DFT results

Task: estimate the r²SCAN+rVV10 result for the reaction Ni(acac)* + F* → Ni vacancy + NiF(acac)(g) at a top Ni atom (originally bonded to 5 F) on NiF2(110) (1.20 nm² cell) (remark: not checked against measurements).
Answer: E_des of the etch product 5.52 eV

Q: What does PBEsol give for anatase TiO2 with 1 Y for Ti and 1 interstitial Li in 8 formula units (lowest arrangement found, stress-free, space group P1, the ideal anatase cell's axes a ≤ b) (remark: the same calculation in r2SCAN+rVV10 missed its lab check; functionals give different space groups; the cell is polar, so this may be a frozen ferroelectric's response)?
A: The soft-mode frequency (E ∥ a) is 247 1/cm, the frequency of the b-polarised soft phonon is 118 1/cm, the frequency of the c-polarised soft phonon is 273 1/cm, the fraction of the a-axis ionic permittivity due to the soft mode is 0.29, the fraction of the b-axis ionic permittivity due to the soft mode is 0.30 and the c-axis soft-mode contribution normalized to the c-axis ionic dielectric constant is 0.12.

Task: estimate the r²SCAN on r²SCAN+rVV10 geometries result for a surface Ru atom (bonded to H and 9 Ru, and to C of the adsorbate; 0.1 Å above the adsorbate-free surface's top heavy atom; one of 4 alike) beside reacted HfCp2Me2 (split into C11H13Hf (on Ru) and CH3 (on Ru)) on clean (0001) surface of ruthenium (θ = 0.99 nm⁻²) (remark: other products may be lower).
Answer: ground-state Bader charge of Ru 0.00 e, Ru Bader charge (core-hole state, incl. hole charge) -0.26 e and max–min spread in initial-state Ru 3d5/2 chemical shifts among like atoms 0.05 eV

Q: What does HSE06 + Boltzmann transport with a constant mean free path give for La7Pt3 (P63mc) (r2SCAN structure) (remark: the same calculation in r2SCAN missed its lab check; the mean Hall coefficient's sign depends on the scattering that is assumed)?
A: The ordinary RH (B ∥ a, B → 0, 295 K) is 7.20 ×10⁻¹⁰ m³/C, the 295 K low-field ordinary Hall coefficient (B along c, electrons negative, holes positive) is -17.6 ×10⁻¹⁰ m³/C and the direction-averaged ordinary low-field Hall coefficient RH at 295 K (negative for electrons) is -1.07 ×10⁻¹⁰ m³/C.